DFT results

compound  symmetry  system  method  average volume per atom [Å³/atom]
In4AlGa3P6As2  No. 6  biaxially strained by -0.8% in the (001) plane  GFN1-xTB (tight binding)  24.0